At the transition-state theory on HSE06-D3(BJ)//r2SCAN+rVV10 level, the reaction FC6H4NH2 → C6H5FN* + H* (by N-H scission, opening one of the surface's Si-O bonds) on methylated a-SiO2 slab modeling SiOCH, bearing 2.8 Si-CH3 groups and 1.4 OH groups per nm² (1.45 nm² periodic slab, gas held at 10 Pa) (remark: r2SCAN+rVV10 missed its lab check on sticking probabilities; one patch of a glass that a learned potential made; the product can fall back, so it assumes a further step that takes 1 s; the slab may have a lower form) shows a log₁₀ of the net reaction rate per surface site (s⁻¹) at 150 °C, side reactions ignored of -7.1, a log₁₀ of the net reaction rate per surface site (s⁻¹) at 250 °C, side reactions ignored of -8.4, a log₁₀ of the net reaction rate per surface site (s⁻¹) at 350 °C, side reactions ignored of -9.2 and a log₁₀ of the net reaction rate per surface site (s⁻¹) at 450 °C, side reactions ignored of -9.9.